* BiHg$_{3}$ (space group Fm-3m, cubic): PW91 mean Fermi velocity 7.982 10⁵ m/s
* TaNbP2 (space group P3m1): DFT (r2SCAN) mean Fermi velocity 2.382 10⁵ m/s
* MoRuV$_{2}$ (space group Fm-3m, cubic): WC (remark: doubtful) mean Fermi velocity 3.060 10⁵ m/s
* AuSn$_{3}$ (space group I4/mmm, tetragonal): DFT (r2SCAN) (remark: doubtful) mean Fermi velocity 10.71 10⁵ m/s
* Ag$_{3}$Au (space group Pm-3m, cubic), on the lattice of Ag3In: optB88-vdW (remark: doubtful) mean Fermi velocity 10.10 10⁵ m/s
* NiAs-type CrSb (space group P63/mmc), at 10 GPa: r2SCAN+rVV10 (remark: doubtful) mean Fermi velocity 5.780 10⁵ m/s
* ε-TiH2 (space group I4/mmm): DFT (r2SCAN) (remark: doubtful) mean Fermi velocity 2.673 10⁵ m/s
* dicobalt phosphide (space group Fm-3m, cubic), on the lattice of Ir2P: optB86b-vdW mean Fermi velocity 3.332 10⁵ m/s, largest spin moment on one atom 0.000 μB
* In$_{3}$Ni (space group P4/mmm, tetragonal): DFT-PBEsol mean Fermi velocity 7.243 10⁵ m/s
* AgNiAl2 (space group P-6m2): DFT (LDA) mean Fermi velocity 7.273 10⁵ m/s
* FeMnNiPt (space group Pmmm, orthorhombic): DFT-PBE (remark: doubtful) mean Fermi velocity 2.836 10⁵ m/s
* copper (space group I4/mmm, tetragonal): DFT-PBE (remark: doubtful) mean Fermi velocity 10.76 10⁵ m/s
* N$_{2}$TiW (space group P-6m2, hexagonal): DFT-PBEsol mean Fermi velocity 2.473 10⁵ m/s
* B2 RuTa: vdW-DF-cx (remark: doubtful) mean Fermi velocity 3.131 10⁵ m/s
* AgNi (space group Cmmm, orthorhombic): DFT-PBEsol mean Fermi velocity 3.147 10⁵ m/s, largest spin moment on one atom 0.245 μB
* HgTi$_{3}$ (space group Pm-3m, cubic): DFT (r2SCAN) (remark: doubtful) mean Fermi velocity 2.476 10⁵ m/s